{"compound": "Sn3AsTe2", "system": "(110) film, about 12 Å thick (on the ordered crystal's own axes), with Pb for the outermost Sn", "method": "HSE12s", "remark": "doubtful: this k-mesh is coarse for a metal", "workfunction [eV]": 4.4}
{"compound": "intermetallic Ta2NbW3", "space_group": "C2/m", "system": "Mo at the Ta position (Mo_Ta) (site 2 of 3), 1 in 12", "method": "r2SCAN+SOC", "remark": "doubtful: it includes the strain energy of another functional's geometry", "substitutional energy [eV]": -0.1}
{"compound": "ZrTiTe3 (zirconium titanium telluride)", "space_group": "P-1", "system": "Se at the Te position (Se_Te) (4-fold site), 1 in 18", "method": "DFT (PBEsol)", "substitutional energy [eV]": -0.7}
{"compound": "intermetallic Hf2Pd9Sn", "space_group": "P4/mmm", "system": "Au at the Pd position (Au_Pd) (site 1 of 4), 1 in 18", "method": "DFT (PBEsol)", "substitutional energy [eV]": 0.8}
{"compound": "(10-11) intermetallic V7Co6 surface", "space_group": "R-3m", "system": "11.9 Å film", "method": "DFT (PBEsol)", "calculated band gap [eV]": 0.0}
{"compound": "intermetallic Sc4Pd2CuIn", "space_group": "R-3m", "system": "neutral Sc antisite on the Cu site (Sc_Cu), 32-atom cell, from the pure elements", "method": "TM", "remark": "doubtful: it includes the strain energy of another functional's geometry", "energy of formation [eV]": 1.5}
{"compound": "Pd2Te3 (palladium telluride)", "space_group": "R-3", "method": "r2SCAN+D3(BJ)+SOC", "remark": "doubtful: it includes the strain energy of another functional's geometry", "ΔH_f [eV/atom]": -0.3}
{"compound": "Al6P2As3Sb", "space_group": "Pmm2", "method": "DFT (r2SCAN)", "bulk modulus K [GPa]": 76}
{"compound": "BaCo2Si2 (barium cobalt silicide)", "system": "(101) film, about 11 Å thick (on the ordered crystal's own axes)", "method": "BEEF-vdW", "density of states within about 0.2 eV of the Fermi energy [states/eV per atom]": 0.504}
{"compound": "intermetallic ZrRhCuIn", "system": "(110) film, about 9 Å thick, with Ag for the outermost Cu", "method": "vdW-DF3-opt2", "workfunction [eV]": 4.3}
{"compound": "Ta2CSb2", "space_group": "R-3m", "method": "rVV10", "lowest optical phonon frequency at Γ (imaginary shown as negative) [cm-1]": 54.32}
{"compound": "Y5NiAu4", "space_group": "P4/mmm", "system": "(101) surface, 13.8 Å film", "method": "DFT (r2SCAN)", "average nearest-neighbor distance ⟨d_NN⟩ [Å]": 2.882, "slab thickness d between the centres of the outermost atoms [Å]": 13.26, "shortest interatomic contact [Å]": 2.524}
{"compound": "(1 1 0) intermetallic Sc2NiIn surface", "space_group": "P4/mmm", "system": "11.2 Å film", "method": "DFT (r2SCAN)", "workfunction [eV]": 3.8}
{"compound": "(10-10) InSbTe2 surface", "space_group": "R-3m", "system": "7.7 Å film", "method": "DFT (PBEsol)", "surface formation energy [J m⁻²]": 0.3}
{"compound": "BaPbHf2O6 (barium lead hafnium oxide)", "space_group": "Amm2", "system": "Nb at the Hf position (Nb_Hf), 1 in 6", "method": "DFT (r2SCAN)", "lattice parameter a [Å]": 8.287, "unit cell dimension b [Å]": 5.848, "c [Å]": 5.915, "avg. dopant–NN distance (6 neighbors) [Å]": 2.046, "relative variation of the volume per atom [%]": -0.876}
{"compound": "intermetallic V6CoRh", "space_group": "Pm-3", "method": "PET-OMat-S (machine-learned potential)", "volume [Å3/atom]": 13}
{"compound": "(1 0 0) ThAsS surface", "space_group": "P4/nmm", "system": "4.0 Å film", "method": "hybrid DFT (HSE06)", "calculated band gap [eV]": 0.0}
{"compound": "Tl4STe", "space_group": "P-1", "method": "DFT (PBEsol)", "G_Hill [GPa]": 9.87, "E_Hill [GPa]": 25.68, "Poisson's ratio (Hill)": 0.301, "polycrystalline P-wave velocity [km s⁻¹]": 2.012, "polycrystalline shear wave velocity [km s⁻¹]": 1.073, "Debye temperature derived from elastic moduli [K]": 112.9}
{"compound": "Ni3Bi2Te2 (nickel bismuth telluride)", "system": "(001) film, about 12 Å thick (on the ordered crystal's own axes), with Sb for the outermost Bi", "method": "DFT (r2SCAN)", "workfunction [eV]": 4.7}
{"compound": "BiSb2Te3", "space_group": "P-3m1", "system": "P substituting for Te (next to 3 Sb), 1 in 18", "method": "HSE06+D3(BJ)", "remark": "doubtful", "substitutional energy [eV]": 0.8}
{"compound": "intermetallic MoAu4", "space_group": "I4/m", "method": "DFT (PBEsol)", "density of states within about 0.4 eV of the Fermi energy [states/eV per atom]": 1.015}
{"compound": "Ga2Al2N3P", "space_group": "R3m", "system": "Hg substituting for Al (3-fold site), 1 in 8", "method": "DFT (PBEsol)", "density of states within about 0.4 eV of the Fermi energy [states/eV per atom]": 0.057}
{"compound": "Si3Ge2Sn", "space_group": "Pmm2", "system": "Sb substituting for Sn (site 1 of 2), 1 in 4", "method": "DFT (r2SCAN)", "lattice parameter a [Å]": 4.026, "unit cell dimension b [Å]": 4.034, "c [Å]": 17.14, "avg. dopant–NN distance (4 neighbors) [Å]": 2.618, "relative variation of the volume per atom [%]": 0.044}
{"compound": "Ba2IrO4 (barium iridium oxide)", "space_group": "I4/mmm", "system": "P at the Ir position (P_Ir), 1 in 5", "method": "DFT (PBEsol)", "substitutional energy [eV]": -4.0}